Relaxed structures from a DFT study of interstitial O near the interface of HfSiO4 on Si(001)

They can include metastable forms and reference structures, such as a clean host or a free molecule. Learned potentials proposed many of the starting structures, and made any amorphous part.

A periodic cell (H8Hf38O177Si246, charge -1, net moment 1 μB), relaxed in HSE06:
469
Lattice="10.8885 10.8885 0 -10.8885 10.8885 0 -1.2979 0.0441 32.6726" pbc="T T T"
O 1.294 14.923 0.046
O 1.198 3.899 0.11
O 3.629 6.775 0.139
O -1.806 12.165 0.071
O 3.62 17.733 0.106
O 9.252 12.315 0.176
Si 0.264 16.141 0.448
Si 0.269 5.211 0.453
Si 4.856 5.732 0.451
Si -5.258 10.245 0.456
Si 5.636 10.238 0.479
Si 4.854 16.695 0.457
Si -3.439 8.675 0.628
Si 7.437 8.652 0.65
Si -2.816 13.354 0.571
Si 8.116 13.395 0.646
Si 2.576 7.899 0.724
Si 10.353 11.235 0.72
Si 2.378 13.884 0.738
Si 2.558 18.829 0.729
Si 2.286 2.861 0.774
Si -1.549 4.185 1.737
Si -1.554 15.036 1.664
Si -4.414 6.899 1.798
Si 6.466 6.857 1.795
Si -4.407 12.124 1.768
Si 6.491 12.132 1.771
Si 1.013 12.336 1.753
Si 3.855 4.128 1.918
Si -7.036 9.53 1.868
Si 3.849 9.506 1.854
Si 9.188 9.574 1.905
Si 3.895 15.107 1.945
Si -1.739 9.509 1.972
Si 1.044 1.405 2.075
Si 1.113 6.714 2.055
Si 1.109 17.628 2.064
Si -2.996 5.489 3.091
Si 2.389 10.906 3.08
Si -2.981 16.348 3.06
Si -0.33 8.135 3.234
Si -8.414 10.876 3.249
Si -5.693 13.555 3.165
Si 5.196 13.575 3.155
Si -0.288 13.684 3.17
Si -0.327 19.065 3.232
Si -0.31 2.849 3.301
Si 5.131 8.135 3.28
Si -5.753 8.154 3.288
Si -3.032 10.921 3.283
Si 7.854 10.92 3.292
Si 2.51 5.418 3.384
Si 2.51 16.339 3.399
Si 1.077 9.54 4.513
Si 3.749 12.258 4.497
Si -4.313 14.966 4.484
Si 6.568 14.971 4.496
Si -1.695 17.686 4.546
Si -1.697 6.796 4.58
Si -4.388 9.54 4.625
Si 6.497 9.524 4.612
Si -7.077 12.264 4.59
Si -1.64 12.319 4.559
Si 9.224 12.316 4.609
Si 1.072 14.953 4.619
Si 1.084 20.408 4.58
Si 1.086 4.099 4.691
Si 3.825 6.819 4.693
Si 3.829 17.728 4.709
Si 7.866 8.155 5.949
Si -0.272 10.916 5.887
Si 5.108 10.911 5.91
Si 10.614 10.918 5.919
Si 2.436 13.588 5.944
Si -2.99 13.653 5.931
Si -5.663 16.307 5.931
Si -0.308 16.348 5.923
Si 5.221 16.313 5.939
Si 2.447 2.704 5.985
Si -0.313 5.476 5.971
Si -3.022 8.167 5.959
Si 2.418 8.213 5.95
Si -5.744 10.905 5.973
Si 7.875 13.659 5.958
Si 2.426 19.088 5.998
Si -1.649 4.106 7.34
Si -4.356 6.798 7.338
Si 1.055 6.848 7.298
Si -1.631 9.553 7.262
Si 3.781 9.56 7.318
Si -9.813 12.24 7.335
Si 1.073 12.238 7.308
Si -4.358 12.281 7.284
Si 6.491 12.273 7.266
Si -7.059 14.978 7.291
Si -1.645 14.999 7.317
Si 3.815 14.97 7.272
Si -4.356 17.681 7.332
Si 1.05 17.703 7.296
Si -1.639 20.429 7.266
Si -7.103 9.561 7.352
Si 2.445 5.471 8.619
Si -3 10.901 8.627
Si 7.868 10.897 8.61
Si 2.442 16.343 8.621
Si -0.293 19.077 8.65
Si -0.286 2.731 8.682
Si -2.998 5.457 8.715
Si -5.735 8.172 8.684
Si -0.291 8.205 8.655
Si 5.149 8.176 8.666
Si -8.46 10.904 8.721
Si 2.427 10.904 8.698
Si -5.708 13.632 8.657
Si -0.283 13.62 8.665
Si 5.163 13.63 8.65
Si -2.994 16.34 8.706
Si -1.684 1.36 10.004
Si -4.384 4.086 10.047
Si 1.107 4.113 10
Si -7.119 6.808 10.024
Si 3.772 6.816 10.022
Si -1.634 6.852 10.032
Si -9.829 9.516 10.045
Si -4.345 9.546 10.016
Si 1.063 9.527 10.043
Si 6.536 9.543 10.008
Si -7.061 12.287 10.022
Si -1.671 12.257 10.009
Si 3.816 12.284 10.015
Si 1.104 14.991 10
Si -1.636 17.733 10.031
Si -4.375 14.977 10.053
Si -0.252 16.367 11.35
Si -3.042 2.696 11.4
Si -5.75 5.466 11.392
Si -0.252 5.484 11.351
Si -8.466 8.16 11.416
Si -3.003 8.188 11.409
Si 2.421 8.165 11.413
Si -11.214 10.887 11.359
Si -5.703 10.919 11.369
Si -0.319 10.894 11.364
Si 5.18 10.919 11.36
Si -3.037 13.584 11.406
Si -8.395 13.67 11.37
Si 2.489 13.665 11.372
Si -5.747 16.359 11.389
Si -3.005 19.074 11.402
Si -1.643 4.114 12.64
Si -9.79 12.266 12.609
Si 1.098 12.268 12.618
Si -1.642 15.002 12.644
Si -4.397 6.829 12.747
Si -7.057 9.553 12.702
Si 3.831 9.554 12.697
Si -4.395 17.718 12.746
Si 1.069 6.8 12.802
Si -1.661 9.558 12.785
Si -4.402 12.239 12.829
Si 6.481 12.239 12.821
Si -7.057 15.009 12.809
Si 3.828 15.007 12.81
Si 1.07 17.683 12.801
Si -1.663 20.441 12.781
Si -0.235 2.756 13.91
Si -0.238 13.644 13.917
Si -3.033 5.402 14.024
Si -8.445 10.932 13.986
Si 2.444 10.931 13.983
Si -3.032 16.29 14.025
Si -5.72 8.243 14.13
Si -0.323 8.169 14.141
Si 5.167 8.243 14.123
Si -0.321 19.054 14.137
Si 2.47 5.474 14.186
Si -3.047 10.858 14.199
Si 7.837 10.857 14.187
Si -5.735 13.634 14.224
Si 5.153 13.632 14.221
Si 2.47 16.362 14.19
Si -1.589 1.444 15.262
Si -1.587 12.335 15.278
Si 1.055 4.04 15.397
Si -1.803 6.826 15.416
Si -9.738 9.552 15.365
Si 1.15 9.558 15.364
Si 1.054 14.927 15.398
Si -1.799 17.713 15.413
Si -7.033 6.875 15.535
Si 3.857 6.875 15.528
Si -7.221 12.276 15.49
Si 3.667 12.274 15.484
Si -4.279 4.071 15.552
Si -4.278 14.961 15.554
Si -4.369 9.486 15.678
Si 6.517 9.488 15.668
Si -0.498 5.306 16.565
Si -11.029 11.07 16.551
Si -0.134 11.073 16.563
Si -0.497 16.194 16.57
Si -5.262 5.872 16.689
Si -5.26 16.765 16.686
Si -2.527 2.962 16.782
Si -8.156 8.535 16.815
Si 2.729 8.532 16.802
Si -5.998 10.793 16.818
Si 4.889 10.792 16.809
Si -2.529 13.854 16.794
Si -3.561 7.54 16.892
Si -8.892 13.324 16.868
Si 2.002 13.326 16.864
Si -3.559 18.433 16.876
O -1.521 4.196 17.211
O -1.522 15.089 17.22
O -9.997 12.143 17.288
O 0.9 12.145 17.309
O 3.832 9.65 17.499
O -7.052 9.651 17.504
H -0.895 10.325 17.592
H -0.904 21.221 17.588
O 0.298 6.179 17.672
O 0.307 17.069 17.671
O -2.673 2.059 18.099
H -5.648 5.499 18.072
O -5.544 11.7 18.113
O 5.345 11.702 18.099
O -2.688 12.959 18.114
H -5.645 16.397 18.071
O -8.824 8.217 18.271
O 2.059 8.213 18.256
O 2.344 13.858 18.348
O -8.561 13.843 18.361
O -3.255 7.533 18.502
O -3.248 18.433 18.485
Hf 0.577 7.175 19.303
Hf 0.587 18.063 19.303
O -7.737 11.545 19.63
O 3.151 11.545 19.615
Si -6.105 11.896 19.612
Si 4.78 11.899 19.597
O -0.981 8.563 19.78
O -0.359 11.344 19.828
O -11.194 11.352 19.839
O -0.968 19.464 19.77
Hf -7.69 9.436 19.927
Hf 3.189 9.427 19.878
Hf -2.046 1.738 19.961
O -1.075 5.898 20.028
O 4.151 7.742 20.029
Hf -2.075 12.623 19.981
Hf -9.361 13.006 20.021
Hf 1.516 13.012 19.997
O -1.079 16.788 20.015
O -6.739 7.747 20.072
O -0.109 3.276 20.178
O -5.803 13.344 20.235
O 5.083 13.351 20.211
O -0.122 14.163 20.166
O 1.956 6.273 20.307
O -9.616 9.225 20.34
O 1.259 9.238 20.308
O -3.411 11.292 20.313
O 7.508 11.301 20.309
O -6.546 15.945 20.268
O 4.344 15.956 20.26
O 1.954 17.158 20.318
Hf -2.657 7.3 20.387
Hf -2.649 18.197 20.363
O -2.555 3.651 20.451
Si -0.243 9.855 20.505
O -5.702 10.544 20.483
O 5.204 10.559 20.468
O -2.566 14.548 20.467
Si -0.224 20.744 20.508
Si -1.173 4.403 20.741
Si 3.526 6.395 20.714
Si -1.177 15.295 20.734
Si 3.521 17.28 20.734
Si -6.631 14.521 21.033
Si 4.253 14.524 21.007
O -8.17 14.075 21.109
O 2.711 14.085 21.083
O -3.295 9.001 21.289
O 7.589 9.009 21.267
Si 6.619 10.387 21.444
Si -4.279 10.369 21.458
O -3.838 6.234 21.677
O -3.843 17.151 21.66
O 1.362 11.855 21.848
O -9.48 11.857 21.915
O 3.167 9.772 22.017
O -1.553 1.668 22.109
O -7.723 9.777 22.077
O -0.627 9.912 22.066
O -1.592 12.551 22.128
O -0.612 20.809 22.065
O -0.941 4.749 22.315
O -7.259 6.611 22.31
O 3.64 6.639 22.285
O -0.927 15.644 22.304
O -1.6 18.268 22.342
O -1.603 7.376 22.365
O -5.974 14.768 22.52
O 4.911 14.766 22.5
O -5.155 9.251 22.616
O 5.734 9.274 22.611
Si 2.632 11.189 22.668
O -3.992 11.464 22.667
O 6.914 11.482 22.656
Si -8.209 11.202 22.755
O 3.786 12.247 22.929
O -7.025 12.23 22.992
Si 8.027 12.573 23.127
Si -1.232 6.054 23.24
Hf -3.527 8.038 23.239
Si -2.893 12.558 23.159
Si -1.232 16.95 23.223
Hf -3.548 18.913 23.187
Hf -4.332 5.05 23.349
Hf 4.13 8.225 23.347
Hf -11.07 11.288 23.329
Hf -0.224 11.273 23.346
Hf -4.349 15.954 23.344
O -3.528 3.13 23.377
Hf -6.744 8.205 23.362
O -3.601 13.991 23.394
O -5.142 6.985 23.922
O 5.731 6.992 23.899
O 2.09 7.995 24.027
O 1.791 10.853 24.015
O -2.643 16.807 24.047
O -2.641 5.925 24.075
O -8.78 7.983 24.077
O -9.047 10.909 24.123
O 0.044 6.205 24.188
Hf 4.535 13.577 24.204
O 0.035 17.11 24.185
Hf -6.195 13.536 24.25
O -1.998 11.906 24.385
O 8.908 11.891 24.352
O 7.854 9.14 24.658
O -3.05 9.212 24.671
Si 1.34 6.834 24.901
Si 1.328 17.715 24.921
O -0.278 10.058 25.014
O 5.629 12.207 25.034
O -0.244 20.923 24.958
O -5.073 12.185 25.099
O -5.284 4.384 25.169
O 2.43 5.671 25.217
O -6.907 9.258 25.183
O 3.939 9.253 25.194
O -5.239 15.309 25.169
O -7.794 14.02 25.319
O 2.987 14.014 25.331
O 2.388 16.541 25.276
Hf 1.726 9.474 25.685
Hf -9.143 9.445 25.751
Hf 8.851 10.324 25.807
Hf -2.077 10.37 25.907
Si 2.553 4.383 26.192
O 0.954 7.712 26.198
Si 2.498 15.252 26.25
O 0.94 18.588 26.223
Si 5.879 11.995 26.593
Si -6.354 9.318 26.711
Si 4.447 9.321 26.742
Si -4.87 12.001 26.685
O 1.489 11.096 26.802
O 1.092 4.23 26.902
O 7.413 11.554 26.91
O -1.086 1.173 26.958
O -1.024 12.084 27.048
O 1.06 15.095 26.991
O -5.287 8.161 27.087
O 5.566 8.209 27.102
O -5.772 10.747 27.122
O 5.003 10.775 27.128
O -3.369 11.592 27.113
Hf -5.196 4.434 27.227
O -9.743 10.613 27.239
Hf -5.177 15.341 27.229
O -5.269 13.425 27.294
O 5.643 13.397 27.319
O -1.996 9.057 27.382
O -7.299 15.521 27.441
O -1.94 20.072 27.422
O -7.741 9.172 27.518
O 3.063 9.161 27.547
O 3.57 15.468 27.475
O -3.28 4.724 27.741
Si 0.354 11.649 27.713
O -3.271 15.7 27.732
Si -10.717 11.665 27.836
O -9.778 12.895 28.394
Si -5.144 7.65 28.643
Si 5.738 7.681 28.648
O 1.02 12.885 28.6
Hf 0.592 4.093 28.745
O -5.747 6.138 28.655
Hf 8.375 12.002 28.673
O -5.73 17.053 28.662
Hf 0.578 14.971 28.84
O -1.34 3.191 28.861
Si -2.42 8.842 28.913
O -0.277 10.743 28.897
O -1.339 14.168 28.87
Si -2.455 19.802 28.919
Si -2.244 4.589 28.976
O -0.916 5.576 29.033
O -3.577 7.696 29.045
Hf -2.205 12.011 28.973
Si -2.263 15.543 28.979
O -3.564 18.612 29.013
O -7.367 11.739 29.07
O -0.934 16.54 29.081
O -11.517 11.214 29.203
O 3.415 11.727 29.163
O 7.815 10.291 29.478
O -5.643 14.712 29.516
O 1.628 5.704 29.599
O -6.053 8.555 29.601
O 4.824 8.565 29.616
O -2.882 10.243 29.555
Si -8.6 12.584 29.572
O 5.253 14.704 29.572
Hf 3.667 5.043 29.7
Hf -7.578 9.795 29.687
Hf 3.262 9.778 29.742
O -3.723 12.969 29.718
Hf 3.657 15.903 29.74
O 1.606 16.607 29.671
O -1.128 8.388 29.836
Si 2.207 12.557 29.757
O 7.164 12.967 29.806
O -1.126 19.416 29.838
O -9.316 8.787 29.915
O 1.537 8.794 29.929
O -8.503 14.191 29.883
O 2.371 14.188 29.99
O -3.155 4.549 30.326
O -3.188 15.445 30.317
Si -4.334 3.409 30.445
Hf 0.207 7.022 30.393
Si -4.347 14.273 30.385
Hf 0.152 17.917 30.39
O -9.327 11.545 30.595
Hf -10.729 10.104 30.745
Hf 0.032 10.109 30.801
O 1.531 11.504 30.797
O -1.18 12.094 30.924
O 3.97 5.353 31.598
O 3.86 10.247 31.611
O -7.061 10.265 31.587
O 3.978 16.279 31.618
O -0.905 6.054 31.72
O -0.982 17.036 31.735
H -4.307 8.303 31.941
O -4.801 14.065 31.918
H 6.57 8.31 31.953
O 0.492 8.354 32.028
O 6.135 14.093 31.983
O -11.925 10.788 32.087
O 0.418 19.324 32.063
H 1.851 13.276 32.335
O -1.211 10.17 32.428
H -9.207 13.082 32.352
Si -1.577 11.737 32.486

A periodic cell (H8Hf38O177Si246, charge -2), relaxed in HSE06:
469
Lattice="10.8885 10.8885 0 -10.8885 10.8885 0 -1.2979 0.0441 32.6726" pbc="T T T"
O 1.174 3.911 0.134
O 1.193 14.837 0.129
O 3.599 17.712 0.126
O 3.568 6.803 0.167
O -1.607 12.276 0.157
O 9.241 12.31 0.174
Si 5.577 10.215 0.398
Si 0.228 5.218 0.462
Si 4.8 5.767 0.465
Si -5.264 10.245 0.47
Si 0.235 16.118 0.481
Si 4.82 16.657 0.458
Si 7.399 8.652 0.637
Si -2.745 13.363 0.607
Si 8.089 13.377 0.643
Si 2.49 7.922 0.729
Si -3.458 8.666 0.672
Si 10.342 11.225 0.711
Si 2.537 18.817 0.726
Si 2.264 2.871 0.784
Si -0.513 11.216 0.788
Si 2.26 13.787 0.82
Si -1.578 4.174 1.74
Si 6.453 12.106 1.744
Si -1.57 15.061 1.743
Si -4.444 6.875 1.811
Si 6.429 6.874 1.81
Si 3.804 9.525 1.841
Si -4.39 12.133 1.763
Si 3.83 4.143 1.929
Si -7.056 9.527 1.865
Si 9.16 9.57 1.894
Si 3.834 15.056 1.944
Si -1.728 9.588 1.958
Si 1.024 1.402 2.075
Si 1.074 6.714 2.082
Si 1.018 12.339 2.13
Si 1.092 17.627 2.072
Si -3.009 5.485 3.104
Si -3.015 16.374 3.094
Si -8.428 10.877 3.248
Si 2.46 10.887 3.247
Si -5.696 13.567 3.156
Si 5.188 13.565 3.156
Si -0.349 19.068 3.231
Si -0.331 2.845 3.303
Si -5.775 8.152 3.294
Si -0.349 8.167 3.251
Si 5.094 8.161 3.278
Si -3.064 10.929 3.323
Si 7.826 10.919 3.28
Si -0.332 13.769 3.343
Si 2.484 5.423 3.401
Si 2.494 16.337 3.409
Si -4.335 14.973 4.503
Si 6.553 14.969 4.502
Si -1.712 6.813 4.584
Si -4.413 9.537 4.643
Si 1.071 9.524 4.579
Si 6.478 9.532 4.619
Si -7.085 12.271 4.581
Si -1.684 12.327 4.629
Si 3.802 12.272 4.585
Si 9.202 12.311 4.605
Si -1.71 17.705 4.568
Si 1.067 20.411 4.58
Si 1.065 4.096 4.697
Si 3.806 6.829 4.7
Si 1.071 15.017 4.715
Si 3.812 17.727 4.717
Si -0.285 10.922 5.924
Si 10.598 10.921 5.919
Si -5.683 16.318 5.942
Si 5.209 16.315 5.946
Si 2.436 2.706 5.984
Si -0.325 5.486 5.972
Si -3.039 8.169 5.975
Si 2.411 8.198 5.994
Si 7.849 8.17 5.962
Si -5.763 10.915 5.98
Si 5.138 10.915 5.968
Si 2.438 13.602 5.987
Si -3.029 13.667 5.976
Si 7.866 13.659 5.963
Si -0.326 16.397 5.981
Si 2.41 19.094 6.002
Si -1.659 4.113 7.339
Si -4.369 6.798 7.349
Si 1.043 6.837 7.324
Si -1.647 9.553 7.282
Si 3.779 9.562 7.343
Si 9.24 9.55 7.277
Si -9.823 12.242 7.334
Si 1.066 12.247 7.334
Si -4.386 12.284 7.311
Si 6.509 12.282 7.306
Si -7.075 14.981 7.297
Si -1.66 15.011 7.341
Si 3.815 14.984 7.302
Si -4.367 17.687 7.341
Si 1.043 17.736 7.335
Si -7.117 9.566 7.356
Si 2.435 5.465 8.637
Si -3.015 10.905 8.64
Si 7.878 10.905 8.638
Si 2.435 16.358 8.64
Si -0.291 2.738 8.682
Si -3.006 5.459 8.722
Si -5.746 8.179 8.69
Si -0.302 8.205 8.669
Si 5.145 8.178 8.684
Si -8.471 10.91 8.726
Si 2.423 10.908 8.715
Si -5.73 13.639 8.674
Si -0.293 13.63 8.681
Si 5.164 13.638 8.671
Si -3.007 16.351 8.723
Si -0.303 19.102 8.675
Si -1.676 1.37 10.02
Si 1.1 4.11 10.013
Si -7.124 6.818 10.038
Si 3.767 6.815 10.032
Si -1.643 6.852 10.042
Si -4.356 9.548 10.026
Si 6.536 9.546 10.021
Si -7.075 12.29 10.033
Si -1.68 12.261 10.017
Si 3.815 12.289 10.027
Si 1.099 15.001 10.012
Si -1.642 17.742 10.042
Si -4.384 4.093 10.063
Si -9.834 9.532 10.063
Si 1.057 9.528 10.052
Si -4.386 14.981 10.062
Si -3.04 2.701 11.41
Si -5.753 5.474 11.399
Si -0.258 5.486 11.358
Si -8.471 8.169 11.426
Si -3.01 8.191 11.416
Si 2.417 8.165 11.418
Si -11.211 10.9 11.377
Si -5.711 10.924 11.377
Si -0.325 10.897 11.367
Si 5.18 10.924 11.367
Si -3.044 13.589 11.411
Si -8.403 13.671 11.383
Si 2.486 13.672 11.377
Si -5.753 16.361 11.399
Si -0.257 16.375 11.358
Si -3.006 19.08 11.413
Si -1.645 4.117 12.65
Si -9.79 12.27 12.628
Si 1.095 12.271 12.616
Si -1.646 15.005 12.646
Si -7.06 9.558 12.711
Si 3.831 9.554 12.696
Si -4.393 17.718 12.748
Si -4.4 6.832 12.755
Si 1.066 6.801 12.805
Si -1.664 9.561 12.787
Si -4.405 12.242 12.834
Si 6.483 12.242 12.825
Si -7.06 15.01 12.815
Si 3.827 15.013 12.813
Si 1.067 17.69 12.807
Si -1.662 20.447 12.789
Si -0.236 2.76 13.92
Si -0.24 13.647 13.914
Si -3.036 5.404 14.029
Si -8.443 10.935 13.997
Si 2.445 10.932 13.973
Si -3.032 16.292 14.028
Si -5.721 8.246 14.133
Si -0.325 8.173 14.139
Si 5.172 8.245 14.118
Si -0.321 19.06 14.143
Si 2.468 5.475 14.186
Si -3.045 10.862 14.201
Si 7.839 10.861 14.191
Si -5.734 13.637 14.229
Si 5.156 13.638 14.219
Si 2.469 16.368 14.19
Si -1.59 1.446 15.268
Si -1.583 12.338 15.279
Si 1.058 4.041 15.401
Si -1.803 6.829 15.413
Si -9.737 9.555 15.372
Si 1.153 9.562 15.355
Si 1.055 14.929 15.391
Si -1.795 17.713 15.414
Si -7.034 6.878 15.535
Si 3.865 6.872 15.515
Si -7.214 12.278 15.495
Si 3.673 12.272 15.468
Si -4.28 4.072 15.556
Si -4.274 14.963 15.556
Si -4.364 9.487 15.675
Si 6.525 9.483 15.663
Si -0.499 5.308 16.559
Si -11.028 11.073 16.555
Si -0.123 11.079 16.559
Si -0.49 16.196 16.569
Si -5.263 5.875 16.688
Si -5.258 16.767 16.684
Si -2.527 2.964 16.786
Si -8.151 8.538 16.814
Si 2.74 8.528 16.777
Si -5.988 10.791 16.816
Si 4.9 10.792 16.79
Si 2.017 13.328 16.843
Si -2.525 13.857 16.797
Si -3.559 7.54 16.887
Si -8.885 13.325 16.867
Si -3.553 18.43 16.878
O -1.524 4.202 17.209
O -1.517 15.093 17.219
O -9.993 12.148 17.287
O 0.914 12.152 17.302
O 3.841 9.65 17.477
O -7.043 9.651 17.493
H -0.887 10.323 17.579
H -0.903 21.224 17.59
O 0.304 6.185 17.654
O 0.321 17.073 17.661
O -2.664 2.062 18.102
H -5.648 5.505 18.071
O -5.524 11.686 18.112
O 5.372 11.702 18.072
O -2.686 12.961 18.112
H -5.649 16.4 18.066
O 2.077 8.192 18.226
O -8.816 8.222 18.268
O 2.379 13.867 18.316
O -8.545 13.842 18.357
O -3.251 7.528 18.492
O -3.236 18.423 18.482
Hf 0.591 7.174 19.288
Hf 0.605 18.058 19.302
O -7.718 11.541 19.624
O 3.185 11.543 19.582
Si -6.083 11.888 19.612
Si 4.812 11.897 19.575
O -0.97 8.559 19.745
Hf 3.212 9.418 19.832
O -11.173 11.345 19.828
O -0.355 11.342 19.783
O -0.949 19.459 19.759
Hf -7.674 9.434 19.936
Hf -2.019 1.734 19.96
O -1.057 5.893 20.012
O -6.716 7.748 20.048
O 4.173 7.731 19.987
Hf -2.058 12.62 19.98
Hf -9.343 13.002 20.019
Hf 1.545 13.02 19.966
O -1.048 16.784 20.01
O -0.089 3.272 20.168
O -5.783 13.345 20.213
O 5.116 13.352 20.183
O -0.088 14.169 20.153
O -6.525 15.939 20.232
O 4.379 15.96 20.246
O 1.975 6.268 20.28
O -9.601 9.215 20.344
O 1.274 9.239 20.252
O -3.404 11.303 20.316
O 7.552 11.283 20.298
O 1.983 17.152 20.3
Hf -2.643 7.294 20.377
O 5.245 10.557 20.436
Hf -2.629 18.181 20.362
O -2.532 3.648 20.451
Si -0.228 9.855 20.46
O -5.684 10.548 20.496
O -2.534 14.55 20.46
Si -0.21 20.737 20.502
Si -1.15 4.403 20.735
Si 3.547 6.389 20.681
Si -1.144 15.292 20.732
Si 3.55 17.281 20.719
O 2.743 14.092 21.05
Si -6.608 14.522 21.008
Si 4.287 14.524 20.985
O -8.15 14.082 21.097
O -3.287 8.997 21.271
O 7.618 8.994 21.254
Si 6.648 10.375 21.428
Si -4.254 10.375 21.472
O -3.822 6.224 21.659
O -3.807 17.123 21.653
O 1.41 11.844 21.766
O 3.212 9.753 21.942
O -9.481 11.845 21.899
O -0.605 9.906 22.016
O -1.531 1.664 22.104
O -7.709 9.772 22.07
O -1.542 12.542 22.102
O -0.604 20.804 22.058
O -0.903 4.751 22.304
O -7.239 6.623 22.292
O 3.665 6.623 22.25
O -1.583 7.37 22.335
O -0.888 15.646 22.301
O -1.573 18.262 22.332
O -5.944 14.769 22.494
O 4.938 14.761 22.48
O -5.138 9.258 22.619
O 5.765 9.267 22.585
Si 2.683 11.178 22.581
O 6.936 11.478 22.636
Si -8.206 11.197 22.735
O -3.927 11.456 22.686
O 3.83 12.238 22.866
O -7.049 12.258 22.929
Si 8.046 12.565 23.119
Si -1.204 6.059 23.225
Hf -3.51 8.021 23.215
Si -2.818 12.552 23.166
Si -1.204 16.95 23.221
Hf -3.522 18.901 23.183
Hf 4.164 8.211 23.313
Hf -11.059 11.277 23.329
Hf -0.17 11.252 23.307
Hf -4.301 15.915 23.348
O -3.505 3.122 23.368
Hf -4.313 5.036 23.35
Hf -6.718 8.202 23.367
O -3.484 14.009 23.385
O -5.128 6.972 23.911
O 5.756 6.978 23.875
O 1.836 10.814 23.903
O 2.145 7.992 24.01
O -2.614 16.813 24.048
O -2.617 5.92 24.052
O -8.754 7.988 24.076
O -9.027 10.911 24.114
O 0.067 6.236 24.171
Hf -6.331 13.596 24.224
Hf 4.546 13.561 24.18
O 0.055 17.126 24.189
O 8.925 11.884 24.344
O -1.9 11.892 24.375
O 7.877 9.145 24.641
O -3.012 9.182 24.627
Si 1.352 6.874 24.905
O -0.22 9.997 24.92
Si 1.352 17.723 24.924
O -5.212 12.238 25.015
O 5.638 12.197 25.02
O -0.224 20.922 24.959
O 4.012 9.281 25.123
O -5.276 15.288 25.145
O -5.273 4.368 25.151
O -6.877 9.252 25.188
O 2.411 5.691 25.257
O -7.909 14.03 25.322
O 2.994 14.022 25.277
O 2.402 16.542 25.273
Hf 1.792 9.531 25.627
Hf -9.107 9.452 25.757
Hf 8.868 10.322 25.811
Hf -1.968 10.256 25.896
Si 2.488 4.398 26.225
O 0.968 7.78 26.172
Si 2.492 15.233 26.225
O 0.975 18.598 26.228
O 1.59 11.345 26.448
Si -4.846 12.016 26.559
Si 5.892 11.986 26.581
Si -6.304 9.326 26.712
Si 4.489 9.305 26.68
O -3.298 11.644 26.816
O 1.037 4.253 26.941
O 7.438 11.579 26.897
O 1.045 15.072 26.947
O -1.068 1.164 26.957
O 5.559 8.145 27.036
O -5.261 8.154 27.096
O 5.066 10.734 27.113
O -5.685 10.751 27.08
Hf -5.213 4.416 27.224
O -9.733 10.602 27.242
Hf -5.213 15.332 27.227
O -1.957 8.846 27.279
O -0.883 11.549 27.297
O -5.182 13.411 27.279
O 5.618 13.38 27.305
O 3.068 9.182 27.43
O -1.956 20.057 27.415
O -7.695 9.206 27.521
O 3.552 15.436 27.46
O -7.33 15.482 27.454
O -3.3 4.682 27.743
Si 0.666 11.475 27.729
O -3.318 15.756 27.692
Si -10.705 11.655 27.843
O -9.773 12.884 28.406
O -5.772 6.116 28.628
Si -5.126 7.611 28.645
Si 5.7 7.678 28.611
O 1.054 12.854 28.584
Hf 8.378 12.006 28.678
O -1.396 14.157 28.698
O -5.773 17.048 28.664
Hf 0.559 4.082 28.791
Si -2.431 8.765 28.811
O 1.024 10.303 28.755
Hf -2.381 11.97 28.814
Hf 0.546 14.911 28.788
O -1.371 3.164 28.895
Si -2.289 15.533 28.914
Si -2.474 19.791 28.915
Si -2.273 4.573 28.99
O -0.952 5.557 29.044
O -3.551 7.578 29.031
O -3.604 18.621 29.003
O -7.368 11.711 29.073
O -0.955 16.514 29.067
O -3.105 10.159 29.209
O -11.512 11.196 29.202
O 3.443 11.745 29.176
O 4.77 8.612 29.498
O 7.825 10.29 29.477
O -5.66 14.715 29.548
O 1.584 5.65 29.643
O -6.035 8.519 29.608
Hf 3.128 9.746 29.619
Si -8.594 12.562 29.585
O 5.22 14.689 29.566
O 1.57 16.583 29.633
Hf 3.633 5.042 29.728
Hf -7.559 9.768 29.696
Hf 3.619 15.887 29.728
O -1.109 8.491 29.78
Si 2.234 12.56 29.78
O -3.783 12.929 29.783
O 7.133 12.946 29.798
O -1.141 19.387 29.827
O -9.307 8.772 29.913
O -8.496 14.163 29.913
O -0.972 11.609 30.019
O 2.35 14.205 29.989
O 1.681 8.465 30.171
O -3.197 4.529 30.331
O -3.182 15.42 30.27
Si -4.37 3.385 30.438
Hf 0.183 7.059 30.427
Si -4.352 14.266 30.405
Hf 0.125 17.872 30.376
O -9.327 11.523 30.606
Hf -10.729 10.078 30.738
Hf 0.142 10.187 30.741
O 1.604 11.615 30.929
O 3.824 10.184 31.54
O 3.932 5.37 31.625
O -7.048 10.253 31.597
O 3.945 16.266 31.614
O -0.983 6.047 31.732
O -0.967 16.977 31.746
H -4.313 8.318 31.98
H 6.551 8.271 31.957
O -4.736 14.085 31.965
O 6.105 14.069 31.98
O 0.298 8.357 32.108
O -11.925 10.771 32.087
O 0.401 19.294 32.054
O -0.876 10.575 32.396
H -9.233 13.097 32.358
H 1.685 13.118 32.435
